Computed values

Q: What does r2SCAN meta-GGA give for LaTiOsO6 (space group C2/m) (element: Ti)?
A: The electric field gradient V_zz at the Ti site is -1.07 10²¹ V/m², the asymmetry parameter of the electric field gradient at the titanium site is 0.22, the C_Q(⁴⁹Ti) is 6.42 MHz and the frequency of ⁴⁹Ti's highest NQR line is 1.37 MHz.